Calculated properties

formula & space group & method & result \\
\hline
A-site-ordered perovskite Fe4Cu3TbO12 & - & r2SCAN+U & average QTAIM atomic volume of Tb 13.0 Å^3; average QTAIM atomic volume of Cu 9.1 Å^3; average QTAIM atomic volume of Fe 7.2 Å^3; average QTAIM atomic volume of O 10.9 Å^3 \\
La2MoMnSi2C & Cm & r2SCAN & absolute value of the nuclear quadrupole coupling constant of manganese 20.5 MHz; Mn NQR frequency ν_NQR (highest line) 5.50 MHz; EFG tensor eigenvalue Vzz for C -2.60 ×10²¹ V/m²; EFG asymmetry parameter η at the C site 0.40 \\
monoclinic Y6AsTe3Se2 & C2/m & r2SCAN+rVV10 & real part of the relative permittivity at 633 nm -2.2; Im(ε) at 633 nm 6.0 \\
trigonal Sn2YBa2F11 & P32 & r2SCAN & calculated smallest direct gap 4.03 eV; calculated band gap including spin-orbit coupling 3.96 eV \\
rhombohedral Ni2BiSmO6 & R3 & r2SCAN+U & ΔEf -1.82 eV atom⁻¹ \\
SrHg2 & Imma & r2SCAN & number of 5d electrons per mercury atom in filled states 10; Hg 5d-band center vs. EF (occupied states) -7.57 eV \\
orthorhombic water (H2O) & C2221 & r2SCAN+SOC & valence-band spin splitting 0.00 meV; spin splitting ΔCB 0.00 meV \\
tetragonal Sn3Pd12Fe & P4/mmm & r2SCAN & Fe magnetic moment 3.64 μ_B \\
CaNbSbO6 & P-31c & r2SCAN & bulk elastic modulus 107 GPa \\
orthorhombic AuAgSrBa & Amm2 & r2SCAN & Fermi-level DOS projected onto Ba 5d orbitals (per eV per Ba atom) 0.97; Fermi-level DOS projected onto Sr 4d orbitals (per eV per Sr atom) 0.67; Fermi-level DOS projected onto Ag 4d orbitals (per eV per Ag atom) 0.029; Fermi-level DOS projected onto Au 5d orbitals (per eV per Au atom) 0.038 \\
tetragonal Zn2PdNi & P4/mmm & r2SCAN & bulk elastic modulus 165 GPa \\
triclinic NpNaH2Cl8 & P-1 & r2SCAN+rVV10 & V/N 25.0 Å3/atom \\
Hf4VIr3 & I4/mmm & r2SCAN & density of states at the Fermi energy including spin-orbit interaction 0.60 per eV per atom; E_coh with spin-orbit coupling 6.79 eV atom⁻¹ \\
tetragonal Cu4CsS3 & P4/mmm & r2SCAN & V/N 18.9 Å3/atom \\
tetragonal Au3AgSc2 & P4mm & r2SCAN & shear modulus of elasticity 49.7 GPa; Young's modulus of elasticity 131 GPa; ν 0.32; crystallographic density Dx 11.9 g/cm3; bulk modulus of elasticity 122 GPa; A^U 1.3 \\
monoclinic ZnAu2AgMg & P21/m & r2SCAN & average QTAIM atomic volume of Mg 5.8 Å^3; average QTAIM atomic volume of Ag 18.5 Å^3; average QTAIM atomic volume of Au 23.4 Å^3; average QTAIM atomic volume of Zn 12.7 Å^3 \\
orthorhombic GaZn3Ti4 & Pmmm & r2SCAN & resistivity × MFP, worst axis 22.6 ×10⁻¹⁶ Ω m² \\
tetragonal Hf3Po2 & I4/mmm & r2SCAN+rVV10 & ε2 at 0.5 eV excluding the intraband (Drude) term 13; ε2 at 0.75 eV excluding the intraband (Drude) term 8.6; ε2 at 1 eV excluding the intraband (Drude) term 8.1; ε2 at 1.25 eV excluding the intraband (Drude) term 7.2; ε2 at 1.5 eV excluding the intraband (Drude) term 9.1; ε2 at 2 eV excluding the intraband (Drude) term 9.7 \\
orthorhombic Ni2La7S2 & Imm2 & r2SCAN & EFG tensor eigenvalue Vzz for Ni -5.66 ×10²¹ V/m²; EFG asymmetry parameter η at the Ni site 0.76; absolute value of the nuclear quadrupole coupling constant of nickel 22.2 MHz; Ni NQR frequency ν_NQR (highest line) 12.1 MHz \\
monoclinic Ni3Co4V2 & C2/m & r2SCAN & ΔEf -0.05 eV atom⁻¹ \\
C6H4N8O3 & C2/c & r2SCAN+rVV10 & electron effective mass me* along the b direction 5.3 mₑ; electron effective mass me* at 5° from c 6.0 mₑ; electron effective mass at 5° from the normal to the bc plane 13 mₑ \\
orthorhombic InAu8Mg2 & Immm & r2SCAN & density of states at the Fermi energy including spin-orbit interaction 0.28 per eV per atom \\
triclinic SnY12Si4S28 & P1 & r2SCAN & first-neighbor distance r(Si–S) 2.10 Å; first-neighbor distance r(Sn–S) 2.51 Å; first-neighbor distance r(Y–S) 2.68 Å \\
orthorhombic CuLaCaSi3 & Fmmm & r2SCAN & ε2 at 3 eV excluding the intraband (Drude) term 14; ε2 at 5 eV excluding the intraband (Drude) term 8.8 \\